Simulation summary

RPA@r2SCAN gives tetragonal NbCo<sub>3</sub>Al<sub>2</sub> (space group No. 123) a formation energy of -0.36 eV/atom.
HISS gives HfSnZnN (space group Cmcm) a density of states within about 0.2 eV of the Fermi level of 0.231 states/eV per atom.